DFT results

r²SCAN+rVV10 predicts that a randomly substituted solid solution of Pb0.933Cr0.067Te [Fm-3m] has an energy of mixing of 23.0 meV/atom, a regular-solution interaction parameter of 0.740 eV per shared site, a net spin magnetic moment per atom of 0.13 μB per atom, a crystallographic density Dx of 8.05 g cm⁻³ and a unit-cell volume increase over the Vegard value of 0.3 %. DFT (r2SCAN) gives a nearest-neighbor V_In–Zn_In pair in c-diindium trioxide (remark: the host may rearrange around Zn_In–v_In(0)) a (0/-) acceptor level above the valence band of 0.95 eV. r²SCAN+rVV10 with HSE06 band edges predicts that the point defect Al_Ge in orthorhombic germanium(II) selenide (optimal growth conditions for forming the defect) has a midgap formation energy of 1.56 eV. hybrid DFT (HSE06) gives the point defect Li_Mg in orthoenstatite-type magnesium metagermanate (8c site (0.16, 0.12, 0.51)) (remark: further charges may be stable) a (0/-) acceptor level above the valence band of 1.14 eV and a (0/-) acceptor level below the conduction band of 3.86 eV. r²SCAN+rVV10 with HSE06 band edges gives the point defect Zr_Sc in BaCuScSeTe2 [Cmcm] (optimal growth conditions for forming the defect) (remark: further charges may be stable) a midgap formation energy of 0.30 eV. DFT (r2SCAN) gives the neutral point defect V_Sb in antimony sesquioxide [Pccn] (Sb-rich) a formation enthalpy of 4.61 eV. r²SCAN+rVV10 with HSE06 band edges predicts that the point defect Se_P in AgP15 [P-1] (lattice site 2i, frac. coords [0.37, 0.55, 0.63]) has a (+/0) donor level above the valence band of 1.11 eV, a (+/0) donor level below the conduction band of 0.54 eV, a (0/-) acceptor level above the valence band of 1.24 eV and a (0/-) acceptor level below the conduction band of 0.41 eV. r²SCAN+rVV10 on a learned potential's paths gives migration of the Sn vacancy in PbSnTe2 [P4/mmm] (ion charge: 2, path: the easiest) a diffusion barrier of 1.37 eV.